{"compound": "La₂RuB₁₀", "space_group": "Pbam", "method": "DFT (r2SCAN)", "K0 [GPa]": 186}
{"compound": "La₂Pd₄SnP₃", "space_group": "P4̄m2", "method": "DFT (r2SCAN)", "intensity reflection coefficient at 450 nm [%]": 42, "intensity reflection coefficient at 550 nm [%]": 48, "intensity reflection coefficient at 633 nm [%]": 47, "intensity reflection coefficient at 650 nm [%]": 47}
{"compound": "La₃Cu₉Ga₂", "space_group": "Immm", "method": "DFT (r2SCAN)", "V/N [Å3/atom]": 17.4}
{"compound": "Cu₂AuGa", "space_group": "Pmmn", "method": "DFT (r2SCAN)", "Cu 3d orbital occupancy per atom": 9.8, "band center ε_3d − EF of occupied Cu states [eV]": -3.07, "Au 5d orbital occupancy per atom": 9.6, "band center ε_5d − EF of occupied Au states [eV]": -5.38, "Ga 4s orbital occupancy per atom": 1.4, "band center ε_4s − EF of occupied Ga states [eV]": -7.11}
{"compound": "NbNiRuCu", "space_group": "Pmmm", "method": "DFT (r2SCAN)", "K0 [GPa]": 230}
{"compound": "Cs₄YF₇", "space_group": "C2/m", "method": "DFT (r2SCAN)", "me* (DOS) [m0]": 0.58, "effective density of states for electrons at T = 300 K [per cm³]": 1.1e+19, "CB1–CB2 separation [eV]": 1.06, "valence-band hole effective mass [m0]": 24, "m*_DOS,h [m0]": 19, "Nv at 300 K [per cm³]": 2.1e+21}
{"compound": "SrOsF₆", "space_group": "P1̄", "method": "DFT (r2SCAN)", "nearest-neighbour Os–F distance [angstrom]": 1.90, "nearest-neighbour Sr–F distance [angstrom]": 2.66}
{"compound": "Rb4PtP2", "space_group": "R-3m", "method": "r2SCAN+rVV10", "ΔE to next VB (same spin) [eV]": 0.06}
{"compound": "Sc4RuZn3", "space_group": "P4/mmm", "method": "DFT (r2SCAN)", "ε2^inter(3 eV)": 14, "ε2^inter(5 eV)": 9.5}
{"compound": "Hf2AsPS2", "space_group": "Imm2", "method": "DFT (r2SCAN)", "dip position in the reflection spectrum [nm]": 720, "reflectivity at the dip wavelength [%]": 33}
{"compound": "Ni₅Pt₇", "space_group": "Pmmm", "method": "DFT (r2SCAN)", "plasma frequency [eV]": 5.09, "r.m.s. Fermi speed [×10⁵ m/s]": 3.68, "interconnect figure of merit ρλ [×10⁻¹⁶ Ω m²]": 8.30, "lowest Drude plasma frequency [eV]": 4.09, "Drude plasma energy (maximum over directions) [eV]": 6.30, "resistivity × MFP along the best axis [×10⁻¹⁶ Ω m²]": 5.66}
{"compound": "Y₂CuZn₃Al₄", "space_group": "P4̄m2", "method": "DFT (r2SCAN)", "ε2^inter(0.5 eV)": 47, "ε2^inter(0.75 eV)": 25, "ε2^inter(1 eV)": 21, "ε2^inter(1.25 eV)": 21, "ε2^inter(1.5 eV)": 24, "ε2^inter(2 eV)": 21}